Relaxed structures from a DFT study of La on Si's site in a stack of amorphous HfO2 and amorphous SiO2 between TiN(001) electrodes with 1.7 more O per nm²

They can include metastable forms and reference structures, such as a clean host or a free molecule. Learned potentials proposed many of the starting structures, and made any amorphous part.

A periodic cell (Hf35LaN65O122Si23Ti65), relaxed in r2SCAN:
311
Lattice="10.79 0 0 0 10.79 0 -0.2897 2.055 31.5144" pbc="T T T"
N 6.373 0.263 0.046
N 10.548 1.104 -0.003
N 5.527 4.39 0.017
N 0.556 7.693 0.015
N 8.851 9.38 0.042
N 2.23 10.185 0.048
N 3.924 1.916 0.052
N 8.047 2.71 0.101
Ti 3.477 3.985 0.142
N 9.695 5.241 0.082
Ti 0.996 5.662 0.139
Ti 5.107 6.465 0.145
N 7.174 6.848 0.081
Ti 2.635 8.115 0.146
N 4.674 8.52 0.07
Ti 4.304 10.597 0.08
Ti 5.951 2.302 0.161
Ti 6.409 0.242 2.144
N 8.466 0.664 2.099
Ti 10.535 1.073 2.082
N 1.803 1.491 2.081
Ti 3.856 1.883 2.132
N 5.971 2.316 2.125
Ti 8.1 2.726 2.119
N 10.12 3.152 2.087
Ti 1.365 3.519 2.13
N 3.47 3.978 2.118
N 7.623 4.801 2.102
Ti 9.661 5.222 2.123
N 0.97 5.642 2.108
Ti 3.047 6.054 2.125
N 5.135 6.474 2.121
Ti 7.239 6.895 2.127
N 9.277 7.307 2.092
Ti 0.512 7.747 2.139
N 2.626 8.139 2.117
N 6.802 8.963 2.094
Ti 8.868 9.39 2.114
N 0.143 9.802 2.075
Ti 2.195 10.246 2.118
N 4.304 10.622 2.12
Ti 5.588 4.401 2.157
Ti 4.735 8.566 2.153
N 10.531 1.09 4.231
N 3.881 1.914 4.249
Ti 5.968 2.318 4.219
N 8.044 2.741 4.24
N 1.39 3.572 4.226
Ti 3.463 3.991 4.221
N 5.553 4.403 4.235
N 9.694 5.234 4.227
Ti 0.988 5.66 4.204
N 3.056 6.069 4.241
Ti 5.126 6.482 4.221
N 7.216 6.892 4.24
N 0.565 7.735 4.223
Ti 2.638 8.143 4.231
N 4.73 8.557 4.241
Ti 6.813 8.979 4.221
N 8.872 9.387 4.22
Ti 0.149 9.81 4.249
Ti 4.305 10.635 4.244
N 6.389 11.039 4.241
Ti 8.458 0.676 4.291
Ti 1.814 1.498 4.283
Ti 10.109 3.153 4.275
Ti 7.632 4.809 4.266
Ti 9.285 7.308 4.266
N 2.224 10.225 4.251
N 5.964 2.33 6.339
Ti 1.368 3.591 6.333
N 3.464 4.005 6.32
Ti 5.557 4.42 6.31
Ti 9.691 5.247 6.317
N 0.981 5.67 6.341
N 5.146 6.49 6.323
Ti 0.567 7.746 6.312
N 2.657 8.157 6.332
Ti 4.758 8.563 6.324
Ti 8.878 9.384 6.325
Ti 6.391 11.026 6.337
N 8.459 0.675 6.37
Ti 10.538 1.085 6.365
N 1.807 1.514 6.369
Ti 3.88 1.936 6.394
Ti 8.031 2.757 6.367
N 10.102 3.166 6.384
N 7.625 4.823 6.367
Ti 3.079 6.081 6.375
Ti 7.209 6.9 6.367
N 9.292 7.315 6.376
N 6.816 8.976 6.39
N 0.159 9.812 6.371
Ti 2.231 10.227 6.389
N 4.311 10.637 6.367
Ti 8.427 0.649 8.434
Ti 1.765 1.573 8.425
Ti 5.95 2.354 8.419
Ti 10.11 3.23 8.438
N 1.36 3.635 8.432
Ti 3.445 4.046 8.365
N 5.532 4.422 8.356
N 9.707 5.241 8.405
Ti 0.939 5.704 8.432
Ti 5.183 6.508 8.39
N 0.581 7.75 8.418
Ti 2.669 8.157 8.4
N 4.784 8.584 8.388
N 8.895 9.387 8.404
Ti 4.379 10.582 8.384
N 10.537 1.103 8.538
N 3.869 1.934 8.512
Ti 7.62 4.78 8.462
N 3.083 6.092 8.512
N 7.233 6.899 8.542
Ti 9.336 7.304 8.473
Ti 0.13 9.755 8.454
N 6.38 11.042 8.459
N 8.027 2.747 8.582
Ti 6.849 9.036 8.594
N 2.272 10.232 8.651
O 5.862 2.482 10.431
O 2.943 8.101 10.38
O 0.218 9.895 10.444
O 8.501 0.7 10.453
O 1.691 1.913 10.525
O 7.587 4.762 10.474
O 1.053 5.86 10.531
O 5.214 6.458 10.491
O 9.231 7.114 10.518
O 3.13 4.058 10.552
O 7.134 8.902 10.6
Hf 3.87 2.115 10.682
O 10.096 3.067 10.651
Hf 3.282 6.149 10.71
Hf 7.199 6.779 10.796
Hf 10.611 1.014 11.031
Hf 7.78 2.752 10.985
Hf 2.198 9.832 11.011
O 3.985 10.867 11.139
Hf 1.022 3.986 11.372
Hf 10.549 7.17 11.985
Hf 7.901 10.201 12.054
O 1.469 8.289 12.319
O 1.33 11.145 12.428
O 6.858 1.231 12.487
O 9.438 1.153 12.635
O 10.536 5.146 12.596
O 2.685 5.645 12.621
O 3.967 2.199 12.674
O 9.368 8.863 12.681
O 7.982 3.545 12.867
O 7.104 6.684 12.853
O 6.117 9.584 12.961
O 5.152 4.511 13.216
O 1.501 3.196 13.286
Hf 4.964 11.295 13.264
Hf 2.286 7.304 13.866
O 4.174 7.773 13.857
Hf 3.418 4.054 13.962
Hf 6.91 4.857 13.977
Hf 8.186 1.874 14.114
O -0.08 7.202 14.079
Hf 1.835 1.167 14.21
Hf 6.117 7.952 14.189
O 3.341 10.493 14.281
O 8.24 10.495 14.331
Hf 10.592 4.73 14.601
Hf 9.841 9.044 14.724
O 9.93 2.854 14.83
O 0.246 10.779 14.911
O 3.485 2.229 14.962
O 1.805 5.566 15.014
O 5.932 11.728 14.992
O 8.712 5.427 15.095
O 6.08 6.229 15.281
O 6.867 3.329 15.412
O 8.017 8.213 15.424
O 1.851 8.504 15.473
O 5.538 9.17 15.82
O 4.189 4.342 15.851
O 8.34 1.448 16.149
O 1.35 2.039 16.234
Hf 3.59 9.384 16.209
Hf 7.197 10.423 16.189
Hf 4.902 2.349 16.359
Hf 10.353 1.131 16.5
O 3.514 7.111 16.607
O 10.362 7.914 16.57
O -0.122 5.362 16.691
Hf 8.685 6.644 16.759
Hf 1.425 6.829 16.773
Hf 5.025 5.808 16.941
O 9.261 10.113 16.855
O 3.54 11.247 16.903
Hf 7.826 3.062 17.401
O 6.36 1.203 17.513
O 6.779 6.908 17.603
O 9.821 2.715 17.741
O 5.983 4.031 17.698
O 0.632 10.979 18.022
Hf 2.202 1.617 18.057
O 7.002 9.648 18.11
O 3.938 2.706 18.183
O 8.575 4.928 18.165
O 1.451 8.36 18.279
Hf 10.291 9.148 18.346
Hf -0.053 4.317 18.54
O 1.609 5.664 18.47
O 4.029 9.156 18.458
O 9.265 7.4 18.813
O 4.579 6.394 18.902
Hf 5.829 8.155 18.874
O 1.317 3.072 19.089
O 7.49 2.422 19.321
Hf 7.032 11.245 19.378
Hf 5.449 3.427 19.56
Hf 2.496 9.208 19.758
O 8.983 10.497 19.895
O 2.702 11.365 19.922
Hf 2.805 5.813 20.033
Hf 8.24 5.962 20.048
O 5.271 1.413 20.183
O 6.699 4.754 20.326
O 6.849 7.375 20.348
O 0.413 9.371 20.347
O 10.034 4.764 20.508
O 6.163 9.699 20.505
O 4.093 4.464 20.605
O 3.151 7.668 20.782
Si 3.879 11.819 20.94
Si 10.002 10.148 21.138
O 1.536 5.359 21.508
O 4.107 10.408 21.735
Si 0.191 4.593 21.897
La 5.483 6.223 21.87
O -0.171 11.401 21.924
O 3.713 2.229 22.002
Si 5.666 9.976 21.996
O 8.036 6.067 22.115
O 9.275 9.155 22.207
O 0.456 3.053 22.331
O 6.618 11.16 22.549
Si 0.488 1.604 23.017
O 5.596 8.765 23.099
O 10.213 5.209 23.184
O 5.475 4.669 23.305
O 2.004 11.925 23.397
Si 8.778 5.874 23.524
Si 3.414 1.905 23.584
O 0.614 8.464 23.551
Si 9.784 8.678 23.685
O 6.944 2.652 23.836
Si 6.339 11.971 23.948
O 3.164 9.236 23.985
O 4.712 11.862 24.125
O 9.034 7.343 24.164
Si 6.487 4.114 24.39
Si 4.605 8.656 24.415
O 10.514 12.216 24.433
O 7.833 5.02 24.535
O 3.26 3.115 24.622
O 4.394 7.059 24.653
Si 1.733 8.857 24.656
O 9.534 9.82 24.794
O 7.077 11.224 25.131
Si -0.22 10.908 25.415
O 1.224 10.154 25.452
O 1.998 7.58 25.625
O 5.58 3.97 25.746
O 5.142 9.239 25.815
Si 3.966 3.83 25.908
Si 3.366 6.771 25.931
O 3.148 5.217 26.023
Si 7.178 11.516 26.724
O 7.892 2.157 26.938
O 10.255 11.319 26.912
O 5.643 11.719 27.237
O 3.711 3.13 27.317
O 4.037 7.384 27.275
O 7.917 10.184 27.251
Si 4.937 8.732 27.381
O 8.213 4.762 27.599
O 8.684 7.449 27.612
O 1.695 12.356 27.69
O 10.184 2.966 27.831
Si 8.582 3.217 27.969
Si 0.103 12.31 28.026
O 6.324 8.431 28.103
Si 7.921 8.821 28.136
O 4.169 9.866 28.265
Si 2.781 2.484 28.457
Si 8.536 6.076 28.528
Si 4.993 11.244 28.641
O 3.903 12.326 29.274
O 9.798 5.605 29.448
O 8.081 2.86 29.462
O 2.013 3.453 29.461
O 8.671 9.203 29.508
O -0.134 11.747 29.498
O 7.338 6.474 29.553
O 6.229 10.999 29.604
Ti 8.142 2.743 31.282
Ti 1.581 3.549 31.317
Ti 9.881 5.246 31.271
Ti 8.953 9.317 31.307
Ti -0.152 11.813 31.338
Ti 7.28 6.82 31.364
N 1.124 5.618 31.509
N 2.762 8.108 31.49
Ti 6.502 11.035 31.458

A periodic cell (Hf35LaN65O122Si23Ti65), relaxed in r2SCAN:
311
Lattice="10.79 0 0 0 10.79 0 -0.2897 2.055 31.5144" pbc="T T T"
N 10.549 1.085 0.01
N 1.415 3.543 0.007
N 5.53 4.369 0.025
N 0.557 7.67 0.028
N 6.376 0.242 0.053
N 3.926 1.895 0.059
N 8.05 2.691 0.107
N 9.695 5.224 0.091
Ti 0.999 5.643 0.148
N 7.176 6.827 0.09
N 4.675 8.5 0.079
N 8.85 9.358 0.053
N 2.233 10.162 0.061
Ti 4.305 10.577 0.086
Ti 5.954 2.28 0.168
Ti 3.479 3.964 0.15
Ti 5.108 6.444 0.153
Ti 2.638 8.094 0.157
N 8.468 0.642 2.108
Ti 10.536 1.052 2.093
N 1.806 1.469 2.091
Ti 3.86 1.861 2.139
N 5.974 2.295 2.131
Ti 8.102 2.706 2.126
N 10.122 3.131 2.096
Ti 1.368 3.498 2.14
N 3.473 3.957 2.127
N 7.626 4.78 2.111
Ti 9.663 5.202 2.132
N 0.973 5.62 2.118
Ti 3.05 6.032 2.134
N 5.138 6.453 2.13
Ti 7.242 6.874 2.136
N 9.279 7.286 2.103
Ti 0.513 7.723 2.15
N 2.629 8.116 2.128
N 6.804 8.941 2.101
Ti 8.868 9.366 2.123
N 0.145 9.78 2.086
Ti 2.2 10.223 2.129
N 4.307 10.601 2.128
Ti 6.412 0.22 2.152
Ti 5.591 4.38 2.165
Ti 4.739 8.544 2.162
N 10.536 1.067 4.238
Ti 5.974 2.296 4.226
N 8.048 2.719 4.247
N 1.395 3.55 4.236
Ti 3.469 3.969 4.229
N 5.558 4.381 4.243
N 9.698 5.212 4.237
Ti 0.993 5.638 4.213
Ti 5.13 6.46 4.23
N 0.569 7.711 4.234
Ti 2.643 8.119 4.241
Ti 6.817 8.956 4.231
N 8.877 9.364 4.229
N 6.393 11.016 4.247
Ti 8.463 0.654 4.299
Ti 1.818 1.475 4.289
N 3.885 1.891 4.255
Ti 10.112 3.132 4.284
Ti 7.635 4.788 4.275
N 3.06 6.046 4.253
N 7.22 6.87 4.25
Ti 9.289 7.285 4.278
N 4.734 8.534 4.25
Ti 0.154 9.786 4.256
N 2.229 10.201 4.26
Ti 4.309 10.611 4.252
N 5.971 2.307 6.343
Ti 1.375 3.568 6.341
N 3.47 3.981 6.327
Ti 5.561 4.398 6.319
Ti 9.7 5.225 6.329
N 5.15 6.466 6.333
Ti 0.574 7.72 6.324
N 2.662 8.132 6.348
Ti 4.761 8.537 6.334
Ti 8.886 9.359 6.334
Ti 6.398 11.002 6.341
N 8.466 0.652 6.376
Ti 10.546 1.06 6.369
N 1.813 1.489 6.374
Ti 3.886 1.911 6.398
Ti 8.038 2.735 6.374
N 10.109 3.143 6.39
N 7.631 4.801 6.377
N 0.987 5.646 6.355
Ti 3.083 6.056 6.392
Ti 7.214 6.877 6.38
N 9.298 7.291 6.387
N 6.821 8.953 6.399
N 0.166 9.787 6.38
Ti 2.237 10.2 6.394
N 4.317 10.612 6.371
Ti 8.443 0.625 8.437
Ti 1.765 1.536 8.429
Ti 5.966 2.327 8.422
Ti 10.12 3.206 8.443
N 1.369 3.604 8.439
Ti 3.452 4.017 8.372
N 5.538 4.398 8.363
N 9.714 5.217 8.417
Ti 5.182 6.488 8.402
N 0.588 7.723 8.431
Ti 2.671 8.133 8.423
N 4.785 8.559 8.403
N 8.905 9.365 8.41
Ti 4.38 10.55 8.386
N 10.545 1.076 8.538
N 3.878 1.904 8.504
Ti 7.623 4.758 8.471
Ti 0.946 5.676 8.455
N 3.087 6.064 8.526
N 7.239 6.88 8.548
Ti 9.349 7.283 8.482
Ti 0.144 9.732 8.463
N 6.388 11.018 8.461
N 8.037 2.725 8.59
Ti 6.857 9.022 8.595
N 2.28 10.205 8.658
O 5.875 2.448 10.417
O 2.916 8.059 10.43
O 1.705 1.858 10.527
O 7.587 4.752 10.479
O 5.21 6.453 10.506
O 9.242 7.099 10.539
O 0.234 9.872 10.458
O 8.532 11.46 10.454
Hf 3.879 2.063 10.648
O 10.108 3.042 10.644
O 3.14 4.008 10.576
O 1.065 5.807 10.555
O 7.148 8.895 10.596
Hf 3.278 6.102 10.708
Hf 7.196 6.777 10.779
Hf 7.799 2.729 10.979
Hf 10.626 0.989 11.057
Hf 2.181 9.786 11.071
O 3.979 10.828 11.162
Hf 1.016 3.944 11.392
Hf 7.929 10.19 12.05
Hf 10.472 7.139 12.073
O 1.406 8.196 12.397
O 6.879 1.218 12.452
O 1.34 11.098 12.464
O 9.451 1.197 12.639
O 4.087 2.193 12.64
O 10.58 5.099 12.659
O 2.739 5.587 12.661
O 9.412 8.916 12.711
O 8.039 3.558 12.838
O 7.196 6.743 12.852
O 5.232 4.524 13.015
O 6.143 9.56 12.955
O 1.594 3.088 13.236
Hf 4.977 11.245 13.237
Hf 3.53 3.917 13.774
Hf 6.911 4.906 13.861
Hf 2.315 7.217 13.894
O 4.151 7.813 13.999
Hf 8.13 1.88 14.103
O 10.372 7.083 14.168
O 3.367 10.437 14.244
Hf 1.864 1.146 14.256
Hf 6.147 7.979 14.251
O 8.278 10.532 14.335
Hf 10.494 4.87 14.705
Hf 9.865 9.104 14.787
O 9.825 2.938 14.909
O 0.264 10.852 14.929
O 6.004 11.723 14.911
O 3.581 2.129 14.951
O 1.658 5.653 15.088
O 6.821 3.296 15.204
O 6.06 6.217 15.181
O 1.7 8.485 15.372
O 8.533 5.259 15.461
O 7.972 8.266 15.472
O 4.174 4.379 15.631
O 5.534 9.196 15.865
Hf 3.5 9.313 16.105
O 1.348 2.138 16.195
Hf 5.059 2.403 16.25
Hf 7.2 10.446 16.17
O 8.241 1.544 16.251
Hf 10.311 1.272 16.473
O 3.425 7.18 16.682
O 10.3 7.986 16.668
O 9.336 10.194 16.717
O 10.616 5.456 16.763
Hf 4.902 5.802 16.826
Hf 1.324 6.926 16.842
Hf 8.604 6.796 16.912
O 3.071 10.98 16.948
Hf 7.999 3.482 17.06
O 6.06 4.06 17.418
O 6.052 11.727 17.449
O 6.58 6.938 17.599
O 9.907 2.921 17.702
Hf 2.186 1.68 18.017
O 3.98 2.612 17.977
O 7.316 9.741 18.108
O 0.444 11.25 18.109
O 1.483 8.656 18.151
O 8.572 5.124 18.28
Hf 10.278 9.355 18.37
Hf -0.115 4.493 18.628
O 4.199 5.339 18.636
O 4.192 9.045 18.579
O 1.245 6.073 18.692
Hf 6.052 8.429 18.84
O 7.486 2.578 18.907
O 9.053 7.6 18.875
O 1.569 3.497 19.11
Hf 7.04 11.498 19.227
Hf 5.359 3.656 19.374
Hf 2.564 9.057 19.765
O 2.74 11.375 19.835
O 9.078 10.591 19.888
Hf 2.615 5.325 20.015
O 5.302 1.576 20.112
Hf 8.143 6.072 20.177
O 6.68 4.783 20.287
O 6.567 7.346 20.365
O 0.461 9.376 20.357
O 6.409 9.85 20.468
O 9.942 4.829 20.607
O 3.102 7.324 20.551
Si 3.933 11.824 20.838
O 4.129 4.325 20.85
Si 10.029 10.145 21.145
O 4.209 10.352 21.539
O 1.494 5.213 21.671
La 5.236 6.192 21.917
Si 5.776 10.021 21.927
O 3.689 2.107 22.007
Si 0.075 4.58 21.999
O -0.15 11.327 22.031
O 7.914 6.136 22.204
O 9.26 9.124 22.174
O 0.241 3.014 22.374
O 6.622 11.238 22.556
Si 0.427 1.6 23.094
O 5.617 8.826 23.051
O 10.115 5.239 23.264
O 5.438 4.765 23.455
O 0.587 8.46 23.531
O 1.951 11.979 23.479
Si 3.405 1.871 23.591
Si 8.688 5.921 23.598
Si 9.757 8.689 23.672
O 6.87 2.693 23.882
O 3.144 9.264 23.906
Si 6.308 11.994 23.968
O 4.685 11.802 24.14
O 8.982 7.391 24.207
Si 4.605 8.724 24.351
Si 6.459 4.147 24.483
O 10.466 12.232 24.518
O 3.316 3.109 24.608
O 7.805 5.045 24.635
O 4.393 7.119 24.582
Si 1.724 8.869 24.61
O 9.518 9.834 24.779
O 7.073 11.24 25.133
O 1.213 10.148 25.433
Si 10.553 10.891 25.443
O 2.01 7.595 25.572
O 5.119 9.279 25.775
Si 3.962 3.836 25.913
O 5.583 3.957 25.851
Si 3.382 6.793 25.866
O 3.168 5.24 25.961
Si 7.183 11.519 26.723
O 7.913 2.15 26.942
O 10.261 11.253 26.959
O 4.046 7.395 27.218
O 5.653 11.739 27.248
O 3.639 3.153 27.317
Si 4.936 8.747 27.336
O 7.913 10.182 27.25
O 8.237 4.748 27.613
O 8.691 7.44 27.619
O 1.697 12.304 27.729
O 10.2 2.93 27.846
Si 8.601 3.201 27.978
O 6.321 8.421 28.058
Si 7.916 8.812 28.126
Si 0.103 12.267 28.052
O 4.175 9.869 28.242
Si 2.765 2.468 28.47
Si 8.545 6.069 28.534
Si 4.995 11.242 28.639
O 3.912 12.33 29.278
O 8.092 2.843 29.47
O 1.992 3.428 29.481
O 9.805 5.599 29.461
O 8.653 9.19 29.509
O -0.143 11.72 29.528
O 7.342 6.465 29.557
O 6.222 10.978 29.612
Ti 8.147 2.724 31.288
Ti 1.577 3.528 31.331
Ti 9.882 5.227 31.279
Ti 8.95 9.296 31.304
Ti 7.281 6.8 31.367
Ti -0.15 11.79 31.36
N 2.763 8.086 31.499
Ti 6.503 11.015 31.462

A periodic cell (Hf35LaN65O122Si23Ti65), relaxed in r2SCAN:
311
Lattice="10.79 0 0 0 10.79 0 -0.2897 2.055 31.5144" pbc="T T T"
N 10.549 1.084 0.01
N 1.414 3.542 0.008
N 5.529 4.368 0.024
N 0.557 7.67 0.026
N 6.375 0.242 0.052
N 3.925 1.894 0.059
N 8.049 2.691 0.107
N 9.695 5.223 0.091
Ti 0.998 5.642 0.148
N 7.175 6.827 0.089
N 4.674 8.499 0.078
N 8.85 9.358 0.051
N 2.232 10.162 0.062
Ti 4.304 10.577 0.087
Ti 5.953 2.281 0.167
Ti 3.478 3.963 0.15
Ti 5.107 6.443 0.152
Ti 2.636 8.093 0.156
N 8.467 0.642 2.107
Ti 10.535 1.051 2.093
N 1.805 1.469 2.091
Ti 3.859 1.861 2.139
N 5.973 2.295 2.131
Ti 8.102 2.706 2.126
N 10.121 3.131 2.096
Ti 1.366 3.498 2.14
N 3.472 3.956 2.126
N 7.625 4.78 2.11
Ti 9.662 5.202 2.132
N 0.972 5.62 2.117
Ti 3.049 6.032 2.133
N 5.137 6.453 2.129
Ti 7.241 6.874 2.135
N 9.278 7.286 2.102
Ti 0.512 7.723 2.149
N 2.628 8.116 2.127
N 6.803 8.941 2.1
Ti 8.868 9.366 2.123
N 0.145 9.779 2.086
Ti 2.199 10.223 2.13
N 4.306 10.6 2.127
Ti 6.411 0.22 2.151
Ti 5.59 4.38 2.165
Ti 4.738 8.543 2.161
N 10.535 1.067 4.238
Ti 5.973 2.296 4.225
N 8.047 2.719 4.246
N 1.394 3.55 4.235
Ti 3.468 3.969 4.228
N 5.557 4.381 4.243
N 9.697 5.212 4.236
Ti 0.992 5.638 4.212
Ti 5.129 6.46 4.229
N 7.219 6.87 4.249
N 0.568 7.711 4.234
Ti 2.642 8.118 4.24
N 4.733 8.534 4.25
Ti 6.816 8.956 4.231
N 8.875 9.364 4.228
N 6.392 11.016 4.247
Ti 8.462 0.653 4.298
Ti 1.818 1.475 4.289
N 3.884 1.891 4.255
Ti 10.111 3.131 4.284
Ti 7.634 4.788 4.275
N 3.059 6.046 4.252
Ti 9.288 7.285 4.277
Ti 0.153 9.786 4.256
N 2.228 10.201 4.26
Ti 4.309 10.611 4.251
N 5.97 2.307 6.342
Ti 1.374 3.568 6.34
N 3.469 3.981 6.327
Ti 5.56 4.398 6.318
Ti 9.698 5.226 6.328
N 5.149 6.467 6.332
Ti 0.573 7.72 6.323
N 2.661 8.132 6.347
Ti 4.76 8.537 6.334
Ti 8.885 9.359 6.333
Ti 6.396 11.002 6.341
N 8.465 0.652 6.375
Ti 10.546 1.061 6.368
N 1.812 1.489 6.374
Ti 3.885 1.911 6.398
Ti 8.037 2.736 6.373
N 10.108 3.143 6.39
N 7.63 4.801 6.376
N 0.986 5.646 6.354
Ti 3.083 6.056 6.391
Ti 7.213 6.877 6.379
N 9.297 7.292 6.386
N 6.82 8.953 6.398
N 0.165 9.787 6.38
Ti 2.236 10.2 6.394
N 4.316 10.612 6.371
Ti 8.442 0.625 8.436
Ti 1.765 1.537 8.428
Ti 5.964 2.327 8.421
Ti 10.118 3.206 8.443
N 1.368 3.605 8.438
Ti 3.451 4.018 8.372
N 5.537 4.399 8.362
N 9.713 5.218 8.416
Ti 5.181 6.488 8.402
N 0.587 7.724 8.43
Ti 2.671 8.133 8.422
N 4.784 8.56 8.402
N 8.904 9.365 8.41
Ti 4.38 10.55 8.386
N 10.544 1.077 8.537
N 3.877 1.905 8.503
Ti 7.622 4.758 8.47
Ti 0.945 5.676 8.454
N 3.086 6.065 8.525
N 7.239 6.88 8.547
Ti 9.349 7.283 8.482
Ti 0.142 9.732 8.463
N 6.387 11.018 8.461
N 8.036 2.725 8.589
Ti 6.856 9.022 8.594
N 2.279 10.205 8.658
O 5.873 2.449 10.417
O 2.916 8.06 10.428
O 1.703 1.86 10.526
O 7.586 4.752 10.478
O 5.21 6.453 10.506
O 9.241 7.1 10.538
O 0.232 9.872 10.457
O 8.531 11.461 10.454
Hf 3.878 2.064 10.648
O 10.108 3.044 10.643
O 3.139 4.009 10.575
O 1.064 5.807 10.554
O 7.148 8.896 10.595
Hf 3.277 6.103 10.707
Hf 7.195 6.777 10.778
Hf 7.798 2.73 10.978
Hf 10.625 0.99 11.055
Hf 2.181 9.788 11.066
O 3.979 10.829 11.157
Hf 1.014 3.945 11.392
Hf 7.928 10.191 12.048
Hf 10.473 7.141 12.071
O 1.407 8.198 12.395
O 6.879 1.22 12.451
O 1.34 11.099 12.461
O 9.451 1.198 12.638
O 4.082 2.192 12.64
O 10.579 5.1 12.657
O 2.739 5.589 12.66
O 9.412 8.916 12.709
O 8.039 3.559 12.837
O 7.194 6.743 12.851
O 5.232 4.521 13.015
O 6.142 9.562 12.953
O 1.592 3.092 13.237
Hf 4.977 11.246 13.238
Hf 3.528 3.919 13.774
Hf 6.911 4.907 13.86
Hf 2.315 7.219 13.892
O 4.152 7.812 13.996
Hf 8.131 1.881 14.101
O 10.377 7.085 14.165
Hf 6.146 7.98 14.248
O 3.367 10.439 14.245
Hf 1.864 1.147 14.253
O 8.278 10.533 14.332
Hf 10.496 4.869 14.704
Hf 9.866 9.105 14.785
O 9.827 2.938 14.907
O 0.265 10.852 14.927
O 6.005 11.726 14.909
O 3.581 2.131 14.951
O 1.66 5.654 15.085
O 6.823 3.298 15.205
O 6.06 6.218 15.18
O 1.701 8.485 15.372
O 8.535 5.262 15.457
O 7.972 8.267 15.47
O 4.175 4.381 15.631
O 5.534 9.198 15.863
Hf 3.5 9.314 16.108
O 8.243 1.544 16.249
O 1.349 2.138 16.194
Hf 5.059 2.406 16.249
Hf 7.2 10.447 16.168
Hf 10.312 1.273 16.471
O 3.425 7.182 16.68
O 10.299 7.985 16.667
O 9.338 10.194 16.714
O 10.619 5.454 16.761
Hf 4.902 5.804 16.825
Hf 1.324 6.925 16.839
Hf 8.602 6.796 16.909
O 3.071 10.98 16.952
Hf 7.999 3.48 17.061
O 6.061 4.063 17.421
O 6.053 11.73 17.446
O 6.581 6.937 17.598
O 9.91 2.922 17.698
Hf 2.186 1.682 18.017
O 3.98 2.614 17.976
O 1.483 8.658 18.147
O 7.315 9.742 18.104
O 0.445 11.252 18.108
O 8.573 5.125 18.279
Hf 10.277 9.356 18.368
Hf -0.113 4.492 18.627
O 4.193 5.341 18.632
O 4.193 9.047 18.574
O 1.242 6.077 18.691
Hf 6.053 8.428 18.84
O 7.493 2.576 18.905
O 9.051 7.601 18.875
O 1.569 3.498 19.113
Hf 7.042 11.5 19.223
Hf 5.352 3.663 19.374
Hf 2.564 9.066 19.759
O 2.744 11.378 19.839
O 9.078 10.59 19.882
Hf 2.614 5.343 20.018
O 5.304 1.583 20.11
Hf 8.144 6.072 20.175
O 6.682 4.781 20.285
O 6.563 7.342 20.364
O 0.463 9.383 20.355
O 6.412 9.851 20.463
O 9.942 4.821 20.608
O 3.106 7.336 20.551
Si 3.938 11.831 20.841
O 4.127 4.341 20.851
Si 10.028 10.149 21.141
O 4.221 10.365 21.547
O 1.486 5.238 21.671
La 5.242 6.189 21.93
Si 5.788 10.028 21.925
O 3.695 2.119 22.007
Si 0.079 4.577 21.999
O -0.168 11.34 22.025
O 7.915 6.143 22.203
O 9.264 9.123 22.17
O 0.288 3.017 22.375
O 6.646 11.241 22.548
O 5.632 8.834 23.049
Si 0.443 1.594 23.087
O 10.1 5.21 23.267
O 5.421 4.724 23.443
O 0.6 8.47 23.52
O 1.965 11.943 23.454
Si 3.41 1.858 23.588
Si 8.688 5.921 23.597
Si 9.769 8.691 23.666
O 6.908 2.689 23.885
O 3.157 9.269 23.905
Si 6.331 11.994 23.961
O 4.706 11.805 24.127
O 9.004 7.388 24.204
Si 4.619 8.729 24.348
Si 6.458 4.136 24.476
O 10.492 12.235 24.517
O 3.293 3.068 24.636
O 7.783 5.066 24.633
O 4.41 7.122 24.569
Si 1.736 8.871 24.603
O 9.53 9.838 24.772
O 7.081 11.234 25.131
O 1.224 10.142 25.438
Si -0.223 10.892 25.441
O 2.022 7.589 25.555
O 5.583 3.933 25.842
Si 3.395 6.789 25.848
O 5.127 9.278 25.775
Si 3.962 3.823 25.913
O 3.179 5.235 25.925
Si 7.184 11.515 26.722
O 7.912 2.146 26.944
O 10.266 11.253 26.956
O 4.054 7.387 27.205
O 5.652 11.732 27.245
O 3.645 3.185 27.34
Si 4.939 8.741 27.333
O 7.916 10.179 27.25
O 8.235 4.746 27.613
O 8.694 7.438 27.619
O 1.7 12.315 27.716
O 10.199 2.931 27.844
Si 8.6 3.199 27.978
Si 0.108 12.27 28.047
O 6.323 8.417 28.058
Si 7.918 8.81 28.126
O 4.175 9.862 28.239
Si 2.766 2.472 28.471
Si 8.544 6.067 28.534
Si 4.992 11.237 28.636
O 3.908 12.324 29.273
O 8.093 2.842 29.47
O 1.987 3.423 29.486
O 9.805 5.597 29.461
O 8.654 9.188 29.509
O -0.134 11.721 29.523
O 7.342 6.464 29.556
O 6.218 10.975 29.61
Ti 8.146 2.722 31.288
Ti 1.575 3.527 31.333
Ti 9.882 5.227 31.279
Ti 8.95 9.297 31.305
Ti 7.281 6.801 31.367
Ti -0.15 11.79 31.356
N 2.762 8.086 31.498
Ti 6.502 11.014 31.459
